According to DFT (PBEsol), Sn substituting for Ni at the Σ9 (221)[1-10] symmetric tilt grain boundary in CsCl-type NiAl (1 solute atom per 0.74 nm²) (remark: not checked against measurements) has a segregation energy from a substitutional site in bulk NiAl (negative if bound) (most stable site) of -1.79 eV.